Simulation summary

| crystal | space group | experiment | theory | remark | formation energy per atom [eV/atom] |
|---|---|---|---|---|---|
| zinc-blende GaN | F-43m | GaN (P63mc): formation enthalpy -37.7 kcal/mol (standard heat of formation extracted from N2 equilibrium pressure curve, equilibrium N2 pressure) | r2SCAN meta-GGA | doubtful: it includes the strain energy of another functional's geometry | -0.67 |